According to r2SCAN+rVV10//rev-vdW-DF2, BHCl2* → BCl2* + H* on Mo(321) (remark: the same calculation in rev-vdW-DF2 missed its lab check; a reactant or product has no intact minimum) has an activation barrier from the adsorbed reactant of 0.56 eV and an energy of the transition state relative to the gas-phase reactant of -2.23 eV.
According to r2SCAN+rVV10//rev-vdW-DF2, the reaction CHC(C)OH* → CHC(C)O* + H* on Rh(211) (remark: the same calculation in rev-vdW-DF2 missed its lab check; the slab's lower magnetic state isn't used) has an activation barrier from the adsorbed reactant of 0.84 eV.
According to rev-vdW-DF2, the dissociation step *Ru(PF2)2 → *Ru(PF2) + *PF2 on the (0001) facet of Ru (remark: this method missed its lab check; the saddle has no imaginary mode on a rigid slab) has an activation barrier from the adsorbed reactant of 0.29 eV.